First-principles data

MoCl5 adsorbed on a full inhibitor layer of benzotriazole (bound by benzotriazole → C6H5N3*; 2.0 per nm²) on pristine Mo(110) (slab cell with a surface area of 1.54 nm²) was studied in r2SCAN+rVV10 (remark: the inhibitors move aside, over an unknown barrier), where its shortest adsorbate–surface Cl–Mo distance (Cl of the adsorbate, Mo of the surface) equals 2.52 Å, its closest approach of the molecule's Mo to any inhibitor N atom equals 2.18 Å, its height of the precursor's Mo relative to the undisturbed layer's topmost non-H atom equals 1.4 Å and its Bader charge of the adsorbate equals -1.24 e.

Within DFT-r2SCAN, an O atom (bonded to 2 In and 1 Ga; to 3 In and 1 Ga without the defect; 3.48 Å from the defect) at an O vacancy (charge +2; the missing O was bonded to 2 In and 2 Zn; nearest metals In at 2.0 Å, Zn at 2.4 Å, In at 2.7 Å, Zn at 2.8 Å and In at 3.4 Å) in amorphous phase of In-Ga-Zn-O with 4:1:1 cation stoichiometry (remark: such values missed their lab check; a learned potential made the glass; includes a lasting rearrangement of the glass) is found to have a ¹⁷O C_Q of 5.39 MHz and an EFG asymmetry parameter η of 0.51.

Within PBE0-D3(BJ)/SMD//B3LYP-D4 with 12 explicit outer waters, the aqueous equilibrium [Al(H2O)6]³⁺ + C6H5O⁻ ⇌ [Al(C6H5O)(H2O)5]²⁺ + H2O (ligand, in any protonation state: phenolate) (remark: the same calculation in ωB97M-V/SMD missed its lab check; the method's mean absolute error on like measurements is 2.2 log units) is found to have a log K for binding at 25 °C of 4.3.

CF on Ir(111) was studied in rev-vdW-DF2, where its nearest-neighbour C_ads–Ir_surf distance equals 2.01 Å and its carbon–fluorine bond length in the adsorbate equals 1.33 Å.

Within r2SCAN+rVV10, the reaction NH2* → NH* + H* (decomposition of an adsorbed fragment; the group's H moves to a surface Si atom that is two bonds from its site) at two neighbouring top atoms (Si-NH2 and bare Si) on otherwise H-covered 4H-SiC(0001) (lateral cell area of 0.98 nm²) is found to have a d(H–Si) at the TS (bond formed) of 1.67 Å, a transition-state interatomic distance of the N–H bond broken in the reaction of 1.63 Å and a lower bound on the imaginary vibrational wavenumber of the transition state of 1356 cm^-1.

a substitutional Al impurity at a lattice site 2.3 Å beneath the (111) surface of Pt was studied in BEEF-vdW on rescaled rev-vdW-DF2 geometries (remark: the same calculation in rev-vdW-DF2 missed its lab check on pure metals), where its substitutional formation energy E_form (Al supplied by solid aluminum, Pt removed to solid platinum) equals -2.91 eV and its segregation energy E_seg with respect to the same type of site at a depth of 4.6 Å (negative if this site is favoured) equals -0.12 eV.

Within LDA on r2SCAN+rVV10 geometries, a t-HfO2 (110) slab in vacuum (P42/nmc, 8 cation layers) (2 adsorbed H2O per face per 26 Å² surface unit cell, indices based on a 3.6 × 3.6 × 5.2 Å unit cell) (remark: not checked against measurements) is found to have a parent-crystal ΔE vs. bulk monoclinic (P21/c) of 114.6 meV per cation.

polar orthorhombic (Pca2_1) Hf0.5Zr0.5O2, La on 6.25% of cation sites, Ti on 3.12% of cation sites, compensating O vacancies on 1.56% of O sites (no applied stress, random alloy modelled by one Zr15Hf14La2TiO63 SQS, single-domain, axis convention: 1 the longest axis, 3 parallel to P on the fluorite-referenced branch) was studied in DFT-r2SCAN (remark: not checked against measurements), where its piezoelectric constant e33 equals -1.57 C m⁻², its piezoelectric constant e31 equals -2.30 C m⁻², its piezoelectric constant e32 equals -1.86 C m⁻², its piezoelectric constant e15 equals -0.44 C m⁻² and its piezoelectric constant e24 equals 0.61 C m⁻².